Simulation summary

Formula & Space group & System & Method & Remark & Result & expt. \\
\hline
monoclinic Cd₃S₂Te & C2/c, #15 & - & BLYP & doubtful: it includes the strain energy of another functional's geometry & formation energy -0.40 eV per atom & - \\
zinc blende GaSb & - & tantalum substitutional on gallium (Ta_Ga), dopant: Ta, 12.5% & DFT-HSE06 & doubtful: the cell isn't fully relaxed & computed widest gap near the Fermi level 0.301 eV; computed gap between filled and empty levels 0.301 eV; net spin moment of the cell 2 μB; largest spin moment on one atom 1.271 μB & undoped GaSb (cubic, F-43m): band gap 0.72 eV (300 K) \\
Ta4CN3 & P-6m2 & O substituting for N (site 1 of 2), 1 in 12 & DFT-r2SCAN & - & substitution energy -1.62 eV & - \\
CoNi3 & P4/mmm & (110) surface, 3.5 Å film & optPBE-vdW & doubtful: it includes the strain energy of another functional's geometry & surface energy 2.34 J/m² & - \\